1. an isolated pair of neutral Cl and Ba atoms, lowest electronic state found, spin-unrestricted: scalar-relativistic r²SCAN ⟨S²⟩(R = 0.6 Å) 0.76, ⟨S²⟩(R = 0.7 Å) 0.75, ⟨S²⟩(R = 0.8 Å) 0.76, ⟨S²⟩(R = 0.9 Å) 0.75, ⟨S²⟩(R = 1 Å) 0.75, ⟨S²⟩(R = 1.1 Å) 3.76
2. an isolated pair of neutral Ca and Ba atoms, lowest electronic state found, spin-unrestricted: scalar-relativistic r²SCAN ⟨S²⟩(R = 1.3 Å) 6.01, ⟨S²⟩(R = 1.4 Å) 6.01, ⟨S²⟩(R = 1.5 Å) 2.22, ⟨S²⟩(R = 1.6 Å) 2.07, ⟨S²⟩(R = 1.8 Å) 2.01, ⟨S²⟩(R = 2 Å) 2.02
3. pair of neutral Co and Cs atoms in vacuum, lowest-energy spin-unrestricted solution found: scalar-relativistic r²SCAN ⟨S²⟩(R = 2.2 Å) 2.07, ⟨S²⟩(R = 2.4 Å) 2.05
4. pair of neutral He and Fe atoms in vacuum, lowest-energy spin-unrestricted solution found: scalar-relativistic r²SCAN ⟨S²⟩(R = 0.05 Å) 2.00, ⟨S²⟩(R = 0.07 Å) 2.00, ⟨S²⟩(R = 0.1 Å) 2.00, ⟨S²⟩(R = 0.125 Å) 2.00, ⟨S²⟩(R = 0.15 Å) 2.00, ⟨S²⟩(R = 0.2 Å) 2.01
5. pair of neutral B and In atoms in vacuum, lowest-energy spin-unrestricted solution found: scalar-relativistic r²SCAN ⟨S²⟩(R = 0.4 Å) 0.00, ⟨S²⟩(R = 0.45 Å) 2.01, ⟨S²⟩(R = 0.5 Å) 2.01, ⟨S²⟩(R = 0.6 Å) 2.01, ⟨S²⟩(R = 0.7 Å) 2.01, ⟨S²⟩(R = 0.8 Å) 2.01
6. pair of neutral Ag and In atoms in vacuum, lowest-energy spin-unrestricted solution found: scalar-relativistic r²SCAN ⟨S²⟩(R = 2.4 Å) 0.00
7. pair of neutral Al and Ga atoms in vacuum, lowest-energy spin-unrestricted solution found: scalar-relativistic r²SCAN ⟨S²⟩(R = 0.2 Å) 2.00, ⟨S²⟩(R = 0.25 Å) 0.00, ⟨S²⟩(R = 0.3 Å) 0.00, ⟨S²⟩(R = 0.35 Å) 0.00, ⟨S²⟩(R = 0.4 Å) 0.00, ⟨S²⟩(R = 0.45 Å) 0.00
8. pair of neutral Nb and Pd atoms in vacuum, lowest-energy spin-unrestricted solution found: scalar-relativistic r²SCAN ⟨S²⟩(R = 2.2 Å) 3.83